Formula & Case & Method & Remark & Result \\
\hline
amorphous phase of In-Ga-Zn-O with 4:2:3 cation stoichiometry & O atom (of a hydroxyl; neighbours In at 2.20 Å (which has 5 O), In at 2.25 Å (5 O); H at 0.972 Å; 0.97 Å from the defect) at an O vacancy holding two H (charge +2; as one H on metal and a hydroxyl; the missing O was bonded to 4 In; nearest metals In at 2.1 Å, In at 2.3 Å, In at 2.6 Å, In at 2.6 Å and In at 3.3 Å) & DFT (r2SCAN) & such values missed their lab check; a learned potential made the glass & ¹⁷O quadrupole coupling constant (C_Q) -5.99 MHz; quadrupole asymmetry parameter η 0.52 \\
non-crystalline In-Ga oxide of metal composition In:Ga = 3:1 & O atom (bonded to 3 In; 3.06 Å from the defect) at interstitial H (charge -1; as H on metal; nearest metals In at 1.8 Å, In at 1.9 Å, Ga at 2.8 Å, Ga at 3.0 Å and Ga at 3.7 Å) & LAK on r2SCAN geometries & such values missed their lab check; a learned potential made the glass; usually not the lowest form at this charge & ¹⁷O quadrupole coupling constant (C_Q) 4.78 MHz \\
amorphous InGaZnO4 of low density (5.24 g/cm³) & O atom (bonded to 1 In and 2 Ga; 3.21 Å from the defect) at interstitial H (charge -1; as H on metal; nearest metals Zn at 1.7 Å, Zn at 1.8 Å, Zn at 2.9 Å, In at 3.0 Å and Ga at 3.6 Å) & HSE06 on r2SCAN geometries & such values missed their lab check; a learned potential made the glass; usually not the lowest form at this charge; includes a lasting rearrangement of the glass & ¹⁷O quadrupole coupling constant (C_Q) 6.50 MHz \\
non-crystalline Ga-Zn oxide of metal composition Ga:Zn = 1:1 & O atom (bonded to 1 Ga and 2 Zn; 2.99 Å from the defect) (the lower in coupling of 2 such) at an O vacancy holding one H (charge -1; as H on metal; the missing O was bonded to 2 Ga and 2 Zn; nearest metals Zn at 1.9 Å, Ga at 2.1 Å, Ga at 2.1 Å, Zn at 2.2 Å and Zn at 3.2 Å) & LAK on r2SCAN geometries & such values missed their lab check; a learned potential made the glass; metals trap two of the electrons, and in HSE06 such forms are almost never as stable as charge +1; the sign means little, as η is near 1 & ¹⁷O quadrupole coupling constant (C_Q) -4.59 MHz \\
amorphous phase of In-Ga-Zn-O with 1:2:1 cation stoichiometry & O atom (bonded to 1 In and 2 Ga at 1.85 to 2.10 Å) (the higher in coupling of 2 such), sample 2, generated by quenching, no defect introduced & HSE06 on r2SCAN geometries & such values missed their lab check; a learned potential made the glass & ¹⁷O quadrupole coupling constant (C_Q) 5.41 MHz \\
amorphous In-Ga-Zn oxide (In:Ga:Zn = 1:1:2) & O atom (bonded to 2 In and 1 Ga at 1.82 to 2.09 Å), defect-free, quenched sample 5 & DFT (r2SCAN) & such values missed their lab check; a learned potential made the glass & ¹⁷O quadrupole coupling constant (C_Q) 5.40 MHz; quadrupole asymmetry parameter η 0.56 \\
amorphous phase of In-Ga-Zn-O with 1:3:2 cation stoichiometry & O atom (bonded to 1 In, 2 Ga and 1 Zn at 1.84 to 2.41 Å), sample 2, generated by quenching, no defect introduced & HSE06 on r2SCAN geometries & such values missed their lab check; a learned potential made the glass & ¹⁷O quadrupole coupling constant (C_Q) 4.31 MHz \\
amorphous In-Ga oxide (In:Ga = 1:1) & O atom (neighbours Ga at 1.89 Å (which has 4 O), In at 2.05 Å (4 O), In at 2.10 Å (5 O); 2.53 Å from the defect) at an O vacancy (charge +2; the missing O was bonded to 3 In and 1 Ga; nearest metals In at 2.2 Å, Ga at 2.3 Å, In at 2.5 Å, In at 2.6 Å and Ga at 3.8 Å) & LAK on r2SCAN geometries & such values missed their lab check; a learned potential made the glass & ¹⁷O quadrupole coupling constant (C_Q) 5.73 MHz; quadrupole asymmetry parameter η 0.50 \\
amorphous In-Ga-Zn oxide (In:Ga:Zn = 1:4:1) & O atom (bonded to 1 In and 2 Ga; 3.60 Å from the defect) at interstitial H (charge +1; as a hydroxyl; nearest metals Ga at 2.4 Å, Ga at 2.5 Å, Ga at 2.6 Å, Ga at 2.6 Å and In at 2.7 Å) & HSE06 on r2SCAN geometries & such values missed their lab check; a learned potential made the glass & ¹⁷O quadrupole coupling constant (C_Q) 4.08 MHz \\
amorphous In-Ga-Zn oxide (In:Ga:Zn = 2:1:1) & O atom (bonded to 3 In; 2.75 Å from the defect) at an O vacancy holding one H (charge +1; as H on metal; the missing O was bonded to 2 In and 2 Zn; nearest metals Zn at 1.8 Å, Zn at 2.0 Å, In at 2.3 Å, In at 2.6 Å and Ga at 3.4 Å) & LAK on r2SCAN geometries & such values missed their lab check; a learned potential made the glass; the sign means little, as η is near 1 & ¹⁷O quadrupole coupling constant (C_Q) 3.50 MHz \\
non-crystalline In-Zn oxide of metal composition In:Zn = 1:1 & O atom (bonded to 2 In and 1 Zn; 3.79 Å from the defect) at an O vacancy (charge 0; the missing O was bonded to 3 In and 1 Zn; nearest metals Zn at 1.9 Å, In at 2.1 Å, In at 2.2 Å, In at 2.7 Å and Zn at 3.3 Å) & DFT (r2SCAN) & such values missed their lab check; a learned potential made the glass; the structure isn't a minimum in HSE06; it may ionize in a larger cell; the sign means little, as η is near 1 & ¹⁷O quadrupole coupling constant (C_Q) 3.63 MHz; quadrupole asymmetry parameter η 0.97 \\
amorphous In-Ga-Zn oxide (In:Ga:Zn = 4:1:1) & O atom (bonded to 3 In at 2.10 to 2.15 Å), defect-free, quenched sample 1 & r2SCAN with semicore states & such values missed their lab check; a learned potential made the glass & ¹⁷O quadrupole coupling constant (C_Q) 5.59 MHz \\